- hexagonal Ag2Si3 (space group P6_3/mmc): PBEsol (remark: without LO-TO splitting) highest zone-center phonon frequency 432 cm⁻¹
- tetragonal Ca2Rh (space group I4/mmm): HSE06 lowest optical phonon at the zone centre (negative if imaginary) 101.2 cm⁻¹
- orthorhombic Hf7NbC2N2 (space group Pmm2): MACE-MPA-0 (machine-learned potential) (remark: without LO-TO splitting) highest zone-center phonon frequency 532 cm⁻¹
- HfTiSe2Te2 (space group P3m1), at 1.5 GPa: rMS-RPBEl density of states within about 0.2 eV of the Fermi level 0.288 states/eV per atom
- monoclinic AgSe2O5 (space group C2/c): HSE06+D3(BJ) computed band gap 0.00 eV
- monoclinic Ga2Al2NP3 (space group Cm), (100)-plane biaxial strain: +2%: PBEsol volume 17.9 Å³ per atom
- tetragonal ordered MgSe0.5S0.5 (space group P-4m2), ε_[100] = -3%, uniaxial: PBEsol+D3(BJ) computed smallest direct gap 2.678 eV
- orthorhombic Na2PdSe2 (space group Cmc2_1): PET-OMat-S (machine-learned potential) formation energy -0.82 eV per atom
- rhombohedral CS14 (space group R-3m), external pressure of 1.5 GPa: DD-RSH-CAM computed smallest direct gap 4.274 eV
- Ta2WSiC4 (space group P3m1): r2SCAN volume 12.9 Å³ per atom
- trigonal BScN2 (space group P-3m1): RPA@r2SCAN formation energy -0.76 eV per atom
- Ta4Ni (space group I4/m): PBEsol density of states within about 0.2 eV of the Fermi level 1.069 states/eV per atom, shear modulus (Hill average) 49.59 GPa, Young's modulus (Hill average) 137.8 GPa, elastic constant C11 275.0 GPa, elastic constant C12 175.3 GPa, elastic constant C13 177.2 GPa